| crystal | space group | functional | remark | formation energy from the elements [eV per atom] | measured |
|---|---|---|---|---|---|
| ZnSO4 | F-43m | LDA | - | -1.56 | ZnSO4 (rhombic, Pnma): formation enthalpy -981.4 kJ/mol, or -1.695 eV/atom (298 K) |
| NbSi2CGe2 | P3m1 | PBE | doubtful: it includes the strain energy of another functional's geometry | 0.24 | - |